According to r2SCAN on HSE06 geometries, a Cr-for-Ge substitution (CrGe) in rutile germanium oxide (charge 0, spin 1, about D2h symmetry, nucleus: Cr with 6 O at 1.89 to 1.90 Å, part of the defect and with the most spin) (remark: transition-metal guests' couplings missed their lab check; the orbital term is left out, and may be large; in a test radical the isotropic part was over 25% off the all-electron value) has a b(⁵³Cr) (hyperfine convention A∥ = a$_{iso}$ + 2b) of -8.66 MHz.